Simulation summary

At the transition-state theory on optB88-vdW//r²SCAN+rVV10 level, HCOOH adsorbed on bare Mo(110) (1.12 nm² cell, gas at 10 Pa) (remark: not checked against measurements) shows a log10 of the equilibrium fractional coverage by the intact molecule, ignoring reactions (250 °C) of 0.0.
According to PBEsol ΔSCF on r²SCAN geometries, selenium replacing oxygen in c-indium oxide (charge +2, atom: Se with 1 O at 1.84 Å and 3 In at 2.45 to 2.69 Å, part of the defect) (remark: such values missed their lab check, which had only other elements) has a core-level Se 3d binding-energy shift (relative to Se on O's site at charge 0) of 2.27 eV.
At the DFT-PBEsol level, a single Ir adatom on Ir(111) with a 3:1 Ir:Ni mixed surface layer (remark: not checked against measurements; the added element's arrangement is assumed) shows a hopping diffusion barrier in the easiest direction of 0.730 eV.
At the optB88-vdW//rev-vdW-DF2 level, the elementary step *C2H5 → *CH3CH + *H on tetragonal-phase MoSi2(110) with mixed Mo/Si termination (remark: not checked against measurements) shows a reaction energy (each species adsorbed separately) of 0.03 eV.